DFT results

compound & space group & case & functional & remark & result \\
\hline
PtAg2Cu3 & Pmmm, #47 & - & SevenNet-0 (machine-learned potential) & - & lowest Γ-point phonon frequency excluding acoustic modes (imaginary reported as negative) 42.61 cm^-1 \\
CrMnSb2O8 & Cmmm & (100) surface, 9.6 Å film & r2SCAN & not the ground state & electron work function 5.85 eV \\
VAu(010) slab & P21/m, #11 & 8.2 Å film & rMGGAC & - & mean density of states in a window of roughly ±0.2 eV centred on EF 0.738 states/eV per atom \\
Sc10As3Se3 & P31m, #157 & neutral Sc vacancy defect (15-fold site), 48-atom cell & r2SCAN+D3(BJ) & - & mean density of states in a window of roughly ±0.4 eV centred on EF 0.679 states/eV per atom \\
Mg5Pd & P4/mmm & - & SevenNet-0 (machine-learned potential) & - & volume per atom 20.4 Å3/atom \\
Ti3WSi8 & C222, #21 & - & r2SCAN & - & lattice parameter a 8.199 Å; b lattice parameter 8.506 Å; c-axis lattice parameter 4.729 Å \\
InGa2AlP4(11-20) slab & P3m1, #156 & 3.9 Å film & r2SCAN & - & surface energy 0.63 J/m^2 \\
CZTS (Cu2ZnSnS4) & P-42m, #111 & neutral Cu vacancy defect, 32-atom cell, from the pure elements & BLYP & - & formation enthalpy 0.83 eV \\